Computed values

COOH adsorbed on (0001)-oriented ruthenium after prior adsorption of 1.3 C₅H₅ groups per nm², 1.59 nm² cell / r2SCAN+rVV10//rev-vdW-DF2 (remark: the same calculation in rev-vdW-DF2 missed its lab check on clean surfaces; the clean surface's cell may differ in width) / change in adsorption energy from the clean surface (positive if weaker) -0.14 eV
Si-precovered Mo(110) (14.3 Si per nm²) with adsorbed MoOI3, 1.12 nm² cell / r2SCAN+rVV10//rev-vdW-DF2 (remark: the same calculation in rev-vdW-DF2 missed its lab check on clean surfaces; an adsorbed state may be short-lived) / change in adsorption energy from the clean surface (positive if weaker) 4.02 eV